DFT results

formula; symmetry; system; method; result
Rh2ZrS5; P-1; -; r2SCAN+rVV10; "density 4.94 g/cm³; energy above competing phases 202 meV/atom; cohesive energy 5.00 eV/atom"
Li2BeCl4; R-3; -; r2SCAN0; net moment 0.00 μB/atom
Cu2Ni3S4; I-42d; -; r2SCAN+rVV10; volume 15.2 Å³/atom
Ga2HfO3; Pc; -; r²SCAN; energy of formation -2.45 eV/atom
In2WN2; P6_3/mmc; -; r²SCAN; "density 9.39 g/cm³; cohesive energy 4.73 eV/atom; states at Fermi level 0.23 per eV per atom"
FeInHf2O6; Pca2_1; -; r2SCAN+U; "density 8.20 g/cm³; energy above competing phases 74 meV/atom"
Cs4AgCu(HF2)F7; Pmmm; -; r2SCAN+U+rVV10; net moment 0.06 μB/atom
CuZnO2; Pnnm; -; r2SCAN+U; bulk modulus 109 GPa
CsRe2N5; P321; -; HSEsol; energy of formation 0.14 eV/atom
Bi2Ge2O7; Fd-3m; -; SCAN; energy of formation -1.46 eV/atom
Ba2VO4; I4/mmm; -; r²SCAN; "shear modulus 51 GPa; Young's modulus 130 GPa"
Ba2NiPdO5; Cmmm; -; r2SCAN+U; "largest atomic moment 1.44 μB; magnetisation 0.00 T; size of the spin polarisation at Fermi level 0.00 %; lead of parallel spins over the best other order -49 meV per magnetic atom"
Mn5GeB2; I4/mcm; (102) face; r²SCAN; work function 4.35 eV
Ga2TiO4Se; Pba2; -; r2SCAN+U+rVV10; volume 13.2 Å³/atom
CoAg6Sn; Pmmn; -; r²SCAN; "largest atomic moment 2.14 μB; size of the spin polarisation at Fermi level 24 %"
Nb3MnC; Cmcm; -; GGA-PBEsol; calculated band gap 0.00 eV